First-principles data

Calculations on rhombohedral Zn2P2Se6 (space group R-3, No. 148) with HSE06+D3 yield an atomic volume of 22 Å^3/atom. With r²SCAN+rVV10, we obtain for hexagonal ZnTe (space group P6422, No. 181) a highest hole effective mass in any crystal direction of 2.06 m₀, a splitting between the top two valence bands at the VBM of 0.57 eV, a smallest vertical gap to the next band up among states near the conduction band edge of 1.53 eV and a smallest energy separation to the next band among states near the valence band maximum of 0.39 eV. Measurements on ZnTe (zincblende, F-43m) find a hole mass of 0.65 m_e.